First-principles data

compound  system  functional  remark  result
SiO₂ in a low-density amorphous state  reaction Si-O + H2O → Si-OH + H-O of one molecule with one Si-O bond, at the bond with the lowest TS energy found  r2SCAN on r2SCAN+rVV10 geometries  barely checked against measurements; the glass is a bond-switching model; probably about 0.2 eV too low, to judge by coupled cluster on molecules  activation barrier ΔE‡ referenced to the molecule's most stable precursor state at the bond 0.95 eV
amorphous InGaZnO₄  O atom (bonded to 1 In and 2 Zn; 3.26 Å from the defect) at an O vacancy (charge 0; the missing O was bonded to 1 In and 3 Zn; nearest metals Zn at 1.6 Å, Zn at 1.8 Å, In at 1.9 Å, Zn at 2.5 Å and Ga at 3.3 Å)  r2SCAN  not checked against measurements; a learned potential made the glass; with the core hole its sign may differ  initial-state O 1s core-level shift (CLS) from the mean O binding energy in the defect-free film -0.62 eV; initial-state oxygen 1s core-electron binding energy minus that of the same atom without the defect 0.08 eV
gas-phase reaction Ge(tfac)2 → Ge(tfac) + tfac  tfac: trifluoroacetylacetonato  ωB97M-V//PBE0-D3(BJ)  not checked against measurements  bond strength as the dissociation enthalpy at T = 298 K 337.5 kJ/mol; ΔG_rxn at 298 K and 1 bar 275 kJ/mol; ΔG_rxn at 500 K and 1 bar 229 kJ/mol; ΔG_rxn at 700 K and 1 bar 183 kJ/mol
gaseous Hf(MeCp)  name: (methylcyclopentadienyl)hafnium  ωB97M-V//ωB97X-D3(BJ)  -  2S+1 (ground state) 2